DFT results

Crystal	Case	Functional	Remark	Shortest cell edge in the pseudocubic setting [Å]	Intermediate edge length of the pseudocubic cell [Å]	Longest pseudocubic axis [Å]
monoclinic HfO2 (P21/c) alloyed with Si at 6.25% of the metal sites	ε_xx = ε_yy = +1% referred to the polar phase's (111) plane, this phase's own lowest-energy orientation, one SQS realization, Hf30Si2O64	PBEsol	not checked against measurements; the monoclinic phase is strongly distorted	5.032	5.147	5.388